Calculated properties

## amorphous indium zinc oxide with an atomic In:Zn ratio of 1:3, O atom (neighbours Zn at 1.91 Å (which has 4 O), Zn at 1.91 Å (4 O), In at 2.05 Å (6 O)), pristine, quenched model 6, 1 eV broadening, energies calibrated against the measured ZnO peak
r²SCAN with a full core hole results
remark: such values missed their lab check; a learned potential made the glass
O K-edge absorption threshold (taken at a cross-section of 0.25 Mb): 531.37 eV
spectral centroid E<sub>c</sub> of the oxygen K-edge absorption in the range 528 to 548 eV: 538.47 eV
energy of the 1st of 2 peaks in the oxygen K-edge X-ray absorption spectrum: 532.9 eV
photon energy of O K-edge absorption peak 2 of 2: 536.6 eV

## AlN(0001) surface with spectator H adatoms away from the reaction site, reaction OH* + H* → O* + H2(g) (elimination from an adsorbed fragment; the group's H leaves with the other site's H, and its O atom bonds to that site) at two neighbouring top atoms (Al-OH and Al-H), θ(H) = 3/4, in-plane cell area 1.00 nm²
HSE06-D3(BJ)//r²SCAN+rVV10 results
remark: not checked against measurements; the surface rearranged as it relaxed
activation energy from the start of the reaction path: 0.82 eV
reverse activation barrier measured from the adsorbed final state: 0.40 eV

## thermal ALD of Ir on Ir(111) from Ir(hfac)(CO)2, then H2O2, doses: 10 Pa for 2 s then 100 Pa for 10 s, with 5 s purges, hfac: hexafluoroacetylacetonate
a mean-field microkinetic model on optB88-vdW//rev-vdW-DF2 (worse than guessing on published processes) results
remark: this model missed its lab check; the model has no sink for the precursor's carbon, so any that stays limits growth; self-limited growth; the outcome rests on a by-product's vapour pressure, which is very unsure
net Ir growth per cycle at 400 °C: 1.9 atoms/nm²

## (111) surface of germanium with one H atop every top-layer Ge atom, etch step (*Ge)2GeI2 → the surface without it + GeI2(g) (GeI2 leaving; once the site has reacted with 1 HI), 1.25 nm² surface cell
r²SCAN+rVV10 results
remark: this method missed its lab check on desorption; the product is barely a minimum
energy of the desorbed gaseous product relative to its adsorbed state: 0.61 eV

## α-Al<sub>2</sub>O<sub>3</sub> (R-3c), La on the Al site adjacent to Zr on the Al site (LaAl–ZrAl), charge 0, spin 1/2, about C3 symmetry, nucleus: Al with 6 O at 1.84 to 2.01 Å, 3.56 Å from the atom with the most spin, mean of 3 alike
PBEsol on HSE06 geometries results
remark: the isotropic part lacks core polarization
isotropic component of the aluminum-27 hyperfine interaction: 3.48 MHz
b(²⁷Al) = (A<sub>∥</sub> − A<sub>iso</sub>)/2: 0.53 MHz

## V_O–H complex near the m-HfO<sub>2</sub>(001)/a-SiO<sub>2</sub> interface, 0.6 Å from interface 1 on the amorphous SiO<sub>2</sub> side
r²SCAN results
remark: one site in one model; the passivant doesn't stay bonded at the defect; a nearby site is lower; a lower state of another sort isn't counted; includes a wider rearrangement of the stack; not checked against measurements
binding energy (positive if bound) relative to interstitial H 3.2 Å into the amorphous SiO2 (Fermi level at the VBM of monoclinic HfO2): -1.22 eV

## reaction Al(C2H5)(Cp)* → Al(Cp)* + C2H5* on Al/Cu-terminated η2-CuAl(001) (axes b < c < a)
RPBE//rev-vdW-DF2 results
reaction barrier measured from the adsorbed reactant: 0.09 eV

## TiAlN2 (I41/amd), interstitial Cl, most stable site, Cl taken from HCl with release of H2
PBEsol on rescaled r²SCAN geometries results
remark: not checked against measurements; the small cell strains the interstitial, raising its energy
energy of solution ΔE<sub>sol</sub> (ZPE not included): 7.98 eV
solution energy E<sub>sol</sub> with r²SCAN ZPE: 8.00 eV

## O solute at the Σ5(210)[001] STGB in fcc Ag, one solute per 0.75 nm² of boundary area
r²SCAN results
remark: not checked against measurements
surface segregation energy from an interstitial site in bulk Ag, solute at its most stable site on either fracture surface (negative if bound): -0.99 eV

## ZrSi<sub>2</sub> (Cmcm), C49 phase (c < a < b setting), uniaxial tension along [010], lateral stresses relaxed
RPBE results
true tensile stress σ at ε = 1%: 1.41 GPa
true tensile stress σ at ε = 2.5%: 3.46 GPa
true tensile stress σ at ε = 5%: 6.67 GPa
true tensile stress σ at ε = 7.5%: 9.40 GPa
true tensile stress σ at ε = 10%: 11.8 GPa
true tensile stress σ at ε = 12.5%: 14.1 GPa

## a single Bi adatom on bare NiAl(110)
transition-state theory on rev-vdW-DF2 with r²SCAN+rVV10's prefactor results
remark: the same calculation in r2SCAN+rVV10 missed its lab check on barriers
adatom hop rate per path along the second-easiest diffusion direction at 25 °C: 1600 s⁻¹
adatom hop rate per path along the second-easiest diffusion direction at 100 °C: 96000 s⁻¹
adatom hop rate per path along the second-easiest diffusion direction at 250 °C: 1e+07 s⁻¹
adatom hop rate per path along the second-easiest diffusion direction at 400 °C: 1.4e+08 s⁻¹

## clean β-Si<sub>3</sub>N<sub>4</sub>(10-10) slab, surface N atom (bonded to 2 Si, and to Al of the adsorbate; level with the adsorbate-free surface's top heavy atom; one of 2 alike) beside reacted AlCl3 (split into AlCl (on N) and 2 × Cl (on Si)), surface coverage 0.76 nm⁻²
PBEsol ΔSCF on r²SCAN+rVV10 geometries results
remark: its lab check passed, but had no case like this; other products may be lower
N 1s BE (vs. E<sub>vac</sub> of the adsorbate-free surface, one-point calibration to experiment): 402.80 eV
ΔBE(N 1s) vs. the substrate peak: -0.86 eV

## fluorinated (111) surface of cubic bixbyite In<sub>2</sub>O<sub>3</sub>, 3.4 F atoms/nm², ligand transfer F* + HBr → Br* + HF, which hands Br to a top In atom (originally bonded to 3 O and 3 F), 1.78 nm² surface cell
transition-state theory on HSE06-D3(BJ)//r²SCAN+rVV10 results
remark: r2SCAN+rVV10 missed its lab check on barriers; a barrierless path may exist; the reagent may bind far more strongly at the surface's O
log10(k/s⁻¹) from the adsorbed state at 150 °C: 7.0
log10(k/s⁻¹) from the adsorbed state at 250 °C: 7.8
log10(k/s⁻¹) from the adsorbed state at 350 °C: 8.4

## [Au(C<sub>2</sub>H<sub>3</sub>N<sub>3</sub>)(OH)](aq) + C<sub>2</sub>H<sub>2</sub>N<sub>3</sub>⁻(aq) ⇌ [Au(C<sub>2</sub>H<sub>2</sub>N<sub>3</sub>)<sub>2</sub>]⁻(aq) + H<sub>2</sub>O, ligand, in any protonation state: 1,2,4-triazole
ωB97M-V/SMD//B3LYP-D4 with no outer waters results
remark: this method missed its lab check; the method's mean absolute error on like measurements is 9.3 log units
log10 of the stability constant at 25 °C: 14.7
standard Gibbs free energy change for the reaction at 25 °C: -83.8 kJ mol⁻¹

## amorphous mixed oxide of indium, gallium and zinc in the atomic proportions 2:1:2, O atom (bonded to 1 In and 3 Zn; 3.99 Å from the defect) at interstitial H (charge +1; as a hydroxyl; nearest metals Zn at 2.5 Å, In at 2.7 Å, Zn at 2.7 Å, In at 2.8 Å and In at 3.5 Å)
r²SCAN results
remark: such values missed their lab check; a learned potential made the glass; includes a lasting rearrangement of the glass
nuclear quadrupole coupling constant C_Q of ¹⁷O: 2.87 MHz
η<sub>Q</sub>: 0.82

## amorphous In-Ga-Zn oxide (In:Ga:Zn = 1:4:1), Zn atom (bonded to 4 O; to 5 O without the defect; 3.51 Å from the defect) at an O vacancy (charge +2; the missing O was bonded to 2 Ga and 1 Zn; nearest metals Zn at 2.0 Å, Ga at 2.4 Å, Ga at 3.0 Å, Zn at 3.5 Å and In at 3.6 Å)
r²SCAN results
remark: such values missed their lab check; a learned potential made the glass
QCC C_Q for Zn-67: 32.7 MHz
η<sub>Q</sub>: 0.61